When amorphous La51Ti32Al17 oxide is calculated with r²SCAN with HSE06's shift (remark: a learned potential made the glass), the theoretical optical band gap (Tauc) is 4.628 eV and the n at 633 nm is 2.074.

We ran r²SCAN with HSE06's shift on Hf18.9Al13.9Ti2.9O64.3 glass (remark: a learned potential made the glass) and found that its theoretical optical band gap (Tauc) is 4.113 eV and its n at 633 nm is 1.991.

When AsTeSe glass (atomic ratio As:Te:Se = 39:13:48) is calculated with r²SCAN with HSE06's shift (remark: a learned potential made the glass; this method failed a lab check: Tauc gap, between like materials), the theoretical optical band gap (Tauc) is 1.250 eV.

We ran r²SCAN with HSE06's shift on amorphous Al51Si49 oxynitride with 22% N (remark: a learned potential made the glass) and found that its theoretical optical band gap (Tauc) is 5.593 eV and its n at 633 nm is 1.702.

When Ta21.7Hf5.7Al2.7O69.8 glass is calculated with r²SCAN with HSE06's shift (remark: a learned potential made the glass), the theoretical optical band gap (Tauc) is 4.787 eV and the n at 633 nm is 2.076.

We ran r²SCAN with HSE06's shift on Hf23.3Al12O64.7 glass (remark: a learned potential made the glass) and found that its theoretical optical band gap (Tauc) is 5.648 eV and its n at 633 nm is 1.982.

We ran r²SCAN with HSE06's shift on GeSbSeS glass (atomic ratio Ge:Sb:Se:S = 11:31:25:33) (remark: a learned potential made the glass; this method failed a lab check: Tauc gap, between like materials) and found that its theoretical optical band gap (Tauc) is 1.550 eV.

We ran r²SCAN with HSE06's shift on Al23Zr8.9Hf5.2O62.8 glass (remark: a learned potential made the glass) and found that its theoretical optical band gap (Tauc) is 5.483 eV and its n at 633 nm is 1.903.

When SnAsSe glass (atomic ratio Sn:As:Se = 13:32:55) is calculated with r²SCAN with HSE06's shift (remark: a learned potential made the glass; this method failed a lab check: Tauc gap, between like materials), the theoretical optical band gap (Tauc) is 1.171 eV.

We ran r²SCAN with HSE06's shift on GeSbSe glass (atomic ratio Ge:Sb:Se = 24:40:36) (remark: a learned potential made the glass; this method failed a lab check: Tauc gap, between like materials) and found that its theoretical optical band gap (Tauc) is 0.570 eV.

When amorphous Si70Sr21Al9 oxynitride with 51% N is calculated with r²SCAN with HSE06's shift (remark: a learned potential made the glass), the theoretical optical band gap (Tauc) is 4.723 eV and the n at 633 nm is 1.801.

When GeAsTeSe glass (atomic ratio Ge:As:Te:Se = 38:15:23:24) is calculated with r²SCAN with HSE06's shift (remark: a learned potential made the glass; this method failed a lab check: Tauc gap, between like materials), the theoretical optical band gap (Tauc) is 0.679 eV.

We ran r²SCAN with HSE06's shift on GeTeSe glass (atomic ratio Ge:Te:Se = 24:11:65) (remark: a learned potential made the glass; this method failed a lab check: Tauc gap, between like materials) and found that its theoretical optical band gap (Tauc) is 1.469 eV.

When La18.9Y8.3Hf6.1Zr4.5O62.1 glass is calculated with r²SCAN with HSE06's shift (remark: a learned potential made the glass), the theoretical optical band gap (Tauc) is 5.255 eV and the n at 633 nm is 2.071.

When GeSbSe glass (atomic ratio Ge:Sb:Se = 22:22:56) is calculated with r²SCAN with HSE06's shift (remark: a learned potential made the glass; this method failed a lab check: Tauc gap, between like materials), the theoretical optical band gap (Tauc) is 1.184 eV.

We ran r²SCAN with HSE06's shift on Si26.4B7.4Al3.4O50.2N12.6 glass (remark: a learned potential made the glass) and found that its theoretical optical band gap (Tauc) is 5.762 eV and its n at 633 nm is 1.584.

When amorphous Si70Na30 oxide is calculated with r²SCAN with HSE06's shift (remark: a learned potential made the glass), the theoretical optical band gap (Tauc) is 6.004 eV and the n at 633 nm is 1.482.

We ran r²SCAN with HSE06's shift on amorphous Hf73Sr18La9 oxide (remark: a learned potential made the glass) and found that its theoretical optical band gap (Tauc) is 5.604 eV and its n at 633 nm is 2.008.

When amorphous Hf47Si28Zr25 oxide is calculated with r²SCAN with HSE06's shift (remark: a learned potential made the glass), the theoretical optical band gap (Tauc) is 5.519 eV and the n at 633 nm is 1.934.

We ran r²SCAN with HSE06's shift on Zr17.5La10.2Hf7.4O65 glass (remark: a learned potential made the glass) and found that its theoretical optical band gap (Tauc) is 5.172 eV and its n at 633 nm is 2.129.

When Hf12.8Ta7.4Te11.9O67.9 glass is calculated with r²SCAN with HSE06's shift (remark: a learned potential made the glass), the theoretical optical band gap (Tauc) is 4.100 eV and the n at 633 nm is 2.099.

We ran r²SCAN with HSE06's shift on GeAsSeS glass (atomic ratio Ge:As:Se:S = 8:28:59:5) (remark: a learned potential made the glass; this method failed a lab check: Tauc gap, between like materials) and found that its theoretical optical band gap (Tauc) is 1.649 eV.

We ran r²SCAN with HSE06's shift on SnGeSbSe glass (atomic ratio Sn:Ge:Sb:Se = 7:15:16:62) (remark: a learned potential made the glass; this method failed a lab check: Tauc gap, between like materials) and found that its theoretical optical band gap (Tauc) is 1.561 eV.

When Hf25.3Zr13O31.4N30.2 glass is calculated with r²SCAN with HSE06's shift (remark: a learned potential made the glass), the theoretical optical band gap (Tauc) is 3.160 eV and the n at 633 nm is 2.524.

When Hf26Zr7.3O66.7 glass is calculated with r²SCAN with HSE06's shift (remark: a learned potential made the glass), the theoretical optical band gap (Tauc) is 5.229 eV and the n at 633 nm is 2.129.

We ran r²SCAN with HSE06's shift on amorphous Hf67Y22Lu11 oxide (remark: a learned potential made the glass) and found that its theoretical optical band gap (Tauc) is 5.470 eV and its n at 633 nm is 2.051.

When amorphous Al38Y23Si21B18 oxide is calculated with r²SCAN with HSE06's shift (remark: a learned potential made the glass), the theoretical optical band gap (Tauc) is 6.289 eV and the n at 633 nm is 1.684.

When Zr19.2Y10.7Ta4.5O65.6 glass is calculated with r²SCAN with HSE06's shift (remark: a learned potential made the glass), the theoretical optical band gap (Tauc) is 5.006 eV and the n at 633 nm is 2.129.

When La19.8Ti16.8O63.4 glass is calculated with r²SCAN with HSE06's shift (remark: a learned potential made the glass), the theoretical optical band gap (Tauc) is 4.540 eV and the n at 633 nm is 2.145.

We ran r²SCAN with HSE06's shift on amorphous Si86B7Zr7 oxynitride with 74% N (remark: a learned potential made the glass) and found that its theoretical optical band gap (Tauc) is 3.681 eV and its n at 633 nm is 1.966.

We ran r²SCAN with HSE06's shift on amorphous Sb28Te41S31 (remark: a learned potential made the glass; this method failed a lab check: Tauc gap, between like materials) and found that its theoretical optical band gap (Tauc) is 0.866 eV.

When Al29.2P7.7O63.1 glass is calculated with r²SCAN with HSE06's shift (remark: a learned potential made the glass), the theoretical optical band gap (Tauc) is 6.172 eV and the n at 633 nm is 1.601.